HSE06 run on cubic Y₂O₃ (No. 206), interstitial H atom, net spin 0 μB at charge +1 and 1 μB at charge 0 (remark: one charge is never the lowest (negative U)) finished: generalised configuration coordinate offset ΔQ between the +1 and 0 charge states = 2.88 amu^½ Å, ΔR_max between charge states +1 and 0 = 0.15 Å
HSE06 run on H interstitial near the interface of fully strained Al₀.₅Ga₀.₅N on GaN(0001), 2.7 Å into the GaN from interface 1, the Ga face, (0001), of GaN against Al0.5Ga0.5N, bonded to 1 N at charge +1, bonded to 3 Ga at charge -1 (remark: one site in one model; its depth differs with its charge; this method missed its lab check; includes rebonding) finished: mass-weighted structural difference between the equilibrium geometries in charge states +1 and -1 = 7.6 amu^½ Å